First-principles data

Within LAK on r2SCAN geometries, an O atom (bonded to 2 In, 1 Ga and 1 Zn; 3.63 Å from the defect) at an O vacancy (charge 0; the missing O was bonded to 1 In and 2 Ga; nearest metals Ga at 1.7 Å, In at 1.9 Å, Ga at 2.4 Å, In at 3.3 Å and Ga at 3.4 Å) in amorphous InGaZnO4 (cooled at 3 K/ps) (remark: such values missed their lab check; a learned potential made the glass) is found to have an electric quadrupole coupling constant C_Q of the O-17 nucleus of -2.89 MHz.
Within r2SCAN meta-GGA, an O atom (bonded to 1 In, 1 Ga and 2 Zn at 1.84 to 2.38 Å) (the lower in coupling of 2 such) in amorphous In-Ga-Zn oxide (In:Ga:Zn = 1:1:4) (defect-free, quenched sample 2) (remark: such values missed their lab check; a learned potential made the glass) is found to have an electric quadrupole coupling constant C_Q of the O-17 nucleus of 1.67 MHz and an electric field gradient asymmetry parameter of 0.56.
Within r2SCAN meta-GGA, an O atom (bonded to 2 In and 2 Zn; 3.03 Å from the defect) at an O vacancy holding one H (charge -1; as H on metal; the missing O was bonded to 3 In and 1 Ga; nearest metals Ga at 2.3 Å, In at 2.3 Å, In at 2.4 Å, In at 2.5 Å and Zn at 3.1 Å) in In-Ga-Zn oxide (amorphous, 1:2:1 metal atomic ratio) (remark: such values missed their lab check; a learned potential made the glass; it may ionize in a larger cell; metals trap two of the electrons, and in HSE06 such forms are almost never as stable as charge +1; includes a lasting rearrangement of the glass) is found to have an electric quadrupole coupling constant C_Q of the O-17 nucleus of 2.10 MHz and an electric field gradient asymmetry parameter of 0.54.
An O atom (bonded to 1 In and 2 Ga; 2.89 Å from the defect) at an O vacancy (charge +2; the missing O was bonded to 1 In and 2 Ga; nearest metals Ga at 2.1 Å, In at 2.4 Å, Ga at 2.6 Å, In at 3.3 Å and In at 3.3 Å) in a-In-Ga-O (cation ratio In:Ga = 2:1) was studied in LAK on r2SCAN geometries (remark: such values missed their lab check; a learned potential made the glass; the sign means little, as η is near 1), where its electric quadrupole coupling constant C_Q of the O-17 nucleus equals -4.19 MHz.
An O atom (bonded to 2 In and 2 Zn; 3.41 Å from the defect) at an O vacancy (charge 0; the missing O was bonded to 1 In and 3 Zn; nearest metals In at 1.5 Å, Zn at 1.8 Å, Zn at 1.9 Å, Zn at 2.6 Å and Zn at 3.0 Å) in In-Ga-Zn oxide (amorphous, 5:1:6 metal atomic ratio) was studied in LAK on r2SCAN geometries (remark: such values missed their lab check; a learned potential made the glass), where its electric quadrupole coupling constant C_Q of the O-17 nucleus equals 0.82 MHz.
An O atom (bonded to 3 In and 1 Zn; 2.46 Å from the defect) at an O vacancy (charge +2; the missing O was bonded to 4 In; nearest metals In at 2.2 Å, In at 2.4 Å, In at 2.4 Å, In at 2.4 Å and Zn at 3.6 Å) in amorphous In-Ga-Zn oxide (In:Ga:Zn = 5:1:3) was studied in r2SCAN meta-GGA (remark: such values missed their lab check; a learned potential made the glass; the sign means little, as η is near 1), where its electric quadrupole coupling constant C_Q of the O-17 nucleus equals 2.83 MHz and its electric field gradient asymmetry parameter equals 0.95.
An O atom (bonded to 4 In; 3.48 Å from the defect) at interstitial H (charge +1; as a hydroxyl; nearest metals In at 2.7 Å, In at 2.8 Å, In at 2.8 Å, Ga at 3.0 Å and In at 3.2 Å) in amorphous In-Ga oxide (In:Ga = 3:1) was studied in LAK on r2SCAN geometries (remark: such values missed their lab check; a learned potential made the glass; includes a lasting rearrangement of the glass), where its electric quadrupole coupling constant C_Q of the O-17 nucleus equals 2.48 MHz.
Within r2SCAN meta-GGA, an O atom (bonded to 4 Zn; 2.43 Å from the defect) at interstitial H (charge +1; as a hydroxyl; nearest metals Zn at 2.3 Å, Zn at 2.4 Å, Ga at 2.5 Å, Zn at 2.5 Å and Zn at 2.6 Å) in a-Ga-Zn-O (cation ratio Ga:Zn = 1:2) (remark: such values missed their lab check; a learned potential made the glass) is found to have an electric quadrupole coupling constant C_Q of the O-17 nucleus of 2.56 MHz and an electric field gradient asymmetry parameter of 0.12.
Within r2SCAN with semicore states, an O atom (bonded to 2 In and 2 Zn at 2.05 to 2.13 Å) in a-In-Zn-O (cation ratio In:Zn = 2:1) (non-defective cell, melt-quench realization 1) (remark: such values missed their lab check; a learned potential made the glass; the sign means little, as η is near 1) is found to have an electric quadrupole coupling constant C_Q of the O-17 nucleus of 2.71 MHz.
An O atom (bonded to 1 In and 3 Zn; 3.84 Å from the defect) at interstitial H (charge -1; as a hydroxyl; nearest metals Zn at 2.3 Å, Zn at 2.5 Å, In at 2.5 Å, In at 2.8 Å and Ga at 3.0 Å) in In-Ga-Zn oxide (amorphous, 3:1:1 metal atomic ratio) was studied in LAK on r2SCAN geometries (remark: such values missed their lab check; a learned potential made the glass; metals trap two of the electrons, and in HSE06 such forms are almost never as stable as charge +1; includes a lasting rearrangement of the glass), where its electric quadrupole coupling constant C_Q of the O-17 nucleus equals 3.08 MHz.
Within r2SCAN meta-GGA, an O atom (of a hydroxyl; neighbours In at 2.12 Å (which has 5 O), In at 2.14 Å (5 O); H at 0.981 Å; 0.98 Å from the defect) at interstitial H (charge +1; as a hydroxyl; nearest metals In at 2.6 Å, In at 2.7 Å, In at 2.7 Å, Zn at 2.9 Å and Ga at 3.0 Å) in In-Ga-Zn oxide (amorphous, 3:1:2 metal atomic ratio) (remark: such values missed their lab check; a learned potential made the glass; the structure isn't a minimum in HSE06) is found to have an electric quadrupole coupling constant C_Q of the O-17 nucleus of 6.46 MHz and an electric field gradient asymmetry parameter of 0.63.
An O atom (bonded to 1 In and 2 Ga; 2.62 Å from the defect) at an O vacancy (charge 0; the missing O was bonded to 3 Ga; nearest metals Ga at 1.5 Å, Ga at 1.7 Å, Ga at 2.5 Å, In at 3.0 Å and Ga at 3.3 Å) in a-In-Ga-O (cation ratio In:Ga = 1:1) was studied in LAK on r2SCAN geometries (remark: such values missed their lab check; a learned potential made the glass), where its electric quadrupole coupling constant C_Q of the O-17 nucleus equals 4.15 MHz.